First-principles data

Calculations on a carbon dopant on an oxygen site in zinc oxide (charge -1, spin 1/2, about C1 symmetry, nucleus: Zn with 1 C at 1.97 Å and 3 O at 2.00 to 2.04 Å, 1.97 Å from the atom with the most spin) with hybrid DFT (HSE06) (remark: the isotropic part lacks core polarization) yield a ⁶⁷Zn Fermi contact parameter a of 53.5 MHz and a ⁶⁷Zn anisotropic hyperfine constant b (A∥ = a + 2b) of 6.32 MHz.